Calculated properties

formula & symmetry & case & theory & remark & result \\
\hline
GaMg$_2$PN$_4$ & Pmn2$_1$ & - & DFT (PBEsol) & - & formation energy from the elements -0.89 eV atom⁻¹ \\
FeMo$_2$Ta$_3$ (110) & P4/mmm & d$_{slab}$ = 6.7 Å & hybrid DFT (HSE06) & - & N(E) within ~0.2 eV of E$_F$ 0.658 states/eV per atom; degree of spin polarisation around E$_F$ -13.18 % \\
PtPd$_4$Yb & Cmmm & - & DFT (r2SCAN) & - & ρ 12.44 g/cc; mean nearest-neighbour (NN) spacing 2.707 Å; unit cell dimension a 5.243 Å; b 9.126 Å; unit-cell parameter c 4.430 Å; average distance between Pt and its 6 nearest neighbours 2.645 Å \\
HfSeTe (110) & F$\bar{4}$3m & d$_{slab}$ = 11.0 Å & hybrid DFT (HSE06) & doubtful: it includes the strain energy of another functional's geometry & specific surface energy 0.39 J/m2 \\
Al$_4$RuMo & Cmmm & - & PET-OMAD-S (machine-learned potential) & - & formation energy from the elements -0.37 eV atom⁻¹ \\
MgY3Ir2RhZn2 & Amm2 & (010) surface, 18.5 Å film & SG4 & - & N(E) within ~0.2 eV of E$_F$ 0.452 states/eV per atom \\
strontium tellurate (SrTeO$_4$) & C2/c & (001) surface plane, d$_{slab}$ = 6.2 Å & DFT-LDA & doubtful: it includes the strain energy of another functional's geometry & specific surface energy 1.02 J/m2 \\
ZrHf$_3$S$_2$Se$_6$ & Cm & neutral vacant selenium site ($\mathrm{Va_{Se}}$) (site 2 of 4), 36-atom supercell, referenced to the pure elements & r2SCAN+D3(BJ) & - & E$_{form}$ 3.64 eV \\